Calculated properties

Within r2SCAN+rVV10, a slab of Pca2_1 Hf0.5Zr0.5O2(001) in contact on both sides with the Si face of short-circuited CoSi2(001) electrodes (8 cation planes thick, ordered alloy, fluorite-type CoSi2 strained to fit the film, abrupt single-domain model, polarization counted from cubic fluorite, with 1/2 O removed and 1/2 N added for each outermost cation at its top interface, polarized away from the top interface, at the interface that the polarization points away from) (remark: not checked against measurements; the electrode is strained by up to 5.1%) is found to have an areal density of O(film)–Si(electrode) contacts of 3.8 per nm², a closest O(film)···Si(electrode) contact of 1.68 Å, an average O–Si contact length (O in the film, Si in the electrode) of 1.68 Å, an areal density of N(film)–Si(electrode) contacts of 7.6 per nm², a closest N(film)···Si(electrode) contact of 1.78 Å and an average N–Si contact length (N in the film, Si in the electrode) of 1.81 Å.